Q: What does SevenNet-l3i5 (machine-learned potential) give for CuAu-ordered In0.5Ga0.5P (#115)?
A: The lowest optical-branch frequency at the BZ center (negative for an imaginary mode) is 94.71 cm^-1.

Task: estimate the PET-OMat-S (machine-learned potential) result for Ti2TaVSi4 (#47).
Answer: lowest optical-branch frequency at the BZ center (negative for an imaginary mode) -36.80 cm^-1

Task: estimate the DFT (PBEsol) result for GaAl2P3 (#44).
Answer: lowest optical-branch frequency at the BZ center (negative for an imaginary mode) 111.9 cm^-1 and average ε∞ 9.050

Q: What does DFT (PBE) give for LiHNb2O6 (#146)?
A: The lowest optical-branch frequency at the BZ center (negative for an imaginary mode) is -1462 cm^-1.

Task: estimate the DFT (PBE) result for SiC (#44).
Answer: lowest optical-branch frequency at the BZ center (negative for an imaginary mode) 307.3 cm^-1

Q: What does MACE-MPA-0 (machine-learned potential) give for NbWAl10 (#149)?
A: The lowest optical-branch frequency at the BZ center (negative for an imaginary mode) is 112.7 cm^-1.

Task: estimate the DFT (PBEsol) result for ordered GaP0.5As0.5 (#156) (at 4.5 GPa).
Answer: lowest optical-branch frequency at the BZ center (negative for an imaginary mode) 56.66 cm^-1

Task: estimate the SCAN result for tetragonal PbTiO3 (#99) (remark: doubtful: it relaxed to a cell whose proportions differ from the given one's by over 8%).
Answer: lowest optical-branch frequency at the BZ center (negative for an imaginary mode) 93.75 cm^-1

Q: What does DFT (PBE) give for CsRbFCl (#99) (uniaxially strained by +0.5% along [110])?
A: The lowest optical-branch frequency at the BZ center (negative for an imaginary mode) is 25.01 cm^-1, the average ε∞ is 2.177 and the long-wavelength index of refraction (isotropic average) is 1.475.

Task: estimate the DFT (PBEsol) result for Al2AsSb (P3m1) (-3% biaxial strain in the (0001) plane, other dimensions held).
Answer: lowest optical-branch frequency at the BZ center (negative for an imaginary mode) 30.87 cm^-1

Task: estimate the DFT (PBEsol) result for Ge7C (#215).
Answer: lowest optical-branch frequency at the BZ center (negative for an imaginary mode) 90.99 cm^-1

Q: What does DFT (PBE) give for ordered In0.5Al0.5P0.5As0.5 (#160) (+2.25% shear, axes [1-100] and [0001])?
A: The lowest optical-branch frequency at the BZ center (negative for an imaginary mode) is 69.21 cm^-1.

Q: What does optB88-vdW give for ReNi2Zn (Pmmm)?
A: The lowest optical-branch frequency at the BZ center (negative for an imaginary mode) is 84.37 cm^-1.

Task: estimate the PET-OMAD-S+D3(BJ) (machine-learned potential) result for MgCd5Te6 (#156).
Answer: lowest optical-branch frequency at the BZ center (negative for an imaginary mode) 16.38 cm^-1

Task: estimate the PET-OMat-S (machine-learned potential) result for a freestanding sheet of H2CdO2 (ε_biax = +1% in plane).
Answer: lowest optical-branch frequency at the BZ center (negative for an imaginary mode) 201.8 cm^-1

Q: What does PET-MAD-S 1.6 (machine-learned potential) give for HfNbN2 (#187)?
A: The lowest optical-branch frequency at the BZ center (negative for an imaginary mode) is 156.2 cm^-1.

Task: estimate the PET-MAD-S 1.6 (machine-learned potential) result for Cu3TaAs2I2 (#35) (at 6 GPa).
Answer: lowest optical-branch frequency at the BZ center (negative for an imaginary mode) 46.63 cm^-1

Task: estimate the DFT (PBEsol) result for zinc-blende AlP ([001] axis strained by +3%, remaining dimensions unchanged).
Answer: lowest optical-branch frequency at the BZ center (negative for an imaginary mode) 418.1 cm^-1, average ε∞ 8.405, long-wavelength index of refraction (isotropic average) 2.899 and birefringence (ne − no) 0.029
In the lab, unstrained AlP (F-43m) shows an electronic permittivity of 7.5 (300 K). In the lab, unstrained AlP (zincblende, F-43m) shows a refractive index of 3 (298 K).

Q: What does PET-MAD-S 1.6 (machine-learned potential) give for nickeline (NiAs) (#194) (at 5 GPa)?
A: The lowest optical-branch frequency at the BZ center (negative for an imaginary mode) is 128.2 cm^-1.

Q: What does MACE-MPA-0 (machine-learned potential) give for a freestanding sheet of BN?
A: The lowest optical-branch frequency at the BZ center (negative for an imaginary mode) is 540.4 cm^-1.

Task: estimate the SevenNet-l3i5+D3(BJ) (machine-learned potential) result for ordered In0.25Ga0.75S (#156).
Answer: lowest optical-branch frequency at the BZ center (negative for an imaginary mode) 14.72 cm^-1

Task: estimate the PET-OMat-S (machine-learned potential) result for KTaO3 (Pm-3m) (-3% biaxial strain in the (001) plane, other dimensions held).
Answer: lowest optical-branch frequency at the BZ center (negative for an imaginary mode) -113.9 cm^-1

Q: What does r2SCAN meta-GGA give for ordered CdS0.5Se0.25Te0.25 (#156)?
A: The lowest optical-branch frequency at the BZ center (negative for an imaginary mode) is 25.13 cm^-1.

Q: What does PET-OMAD-S (machine-learned potential) give for Ti2TaMoSi4 (#25)?
A: The lowest optical-branch frequency at the BZ center (negative for an imaginary mode) is 119.3 cm^-1.

Task: estimate the SevenNet-0 (machine-learned potential) result for Sb2Hf2O7 (#227).
Answer: lowest optical-branch frequency at the BZ center (negative for an imaginary mode) -233.6 cm^-1

Q: What does SevenNet-0 (machine-learned potential) give for MgCuO2 (#31)?
A: The lowest optical-branch frequency at the BZ center (negative for an imaginary mode) is 65.95 cm^-1.

Task: estimate the PBE+D3 result for BiSbS3 (#160) (lattice parameters set to BiSbSe3 values).
Answer: lowest optical-branch frequency at the BZ center (negative for an imaginary mode) 37.50 cm^-1

Task: estimate the MACE-MPA-0 (machine-learned potential) result for SrPbHf2O6 (#123).
Answer: lowest optical-branch frequency at the BZ center (negative for an imaginary mode) -89.45 cm^-1

Q: What does SevenNet-l3i5 (machine-learned potential) give for Ag4PdAuSn2 (#6)?
A: The lowest optical-branch frequency at the BZ center (negative for an imaginary mode) is 43.91 cm^-1.

Task: estimate the SevenNet-l3i5 (machine-learned potential) result for WRu2Al (#225).
Answer: lowest optical-branch frequency at the BZ center (negative for an imaginary mode) 113.6 cm^-1

Q: What does MACE-MPA-0 (machine-learned potential) give for TaNb2VO10 (#81) (remark: doubtful)?
A: The lowest optical-branch frequency at the BZ center (negative for an imaginary mode) is 33.14 cm^-1.

Task: estimate the EAM (force field) result for PtAg3 (#221) (+2.25% equibiaxial strain in (001), other strain components zero).
Answer: lowest optical-branch frequency at the BZ center (negative for an imaginary mode) 82.36 cm^-1